LDA predicts that CsKTe3 (Cmc21, #36) has a conduction-band effective mass of 0.59 mₑ.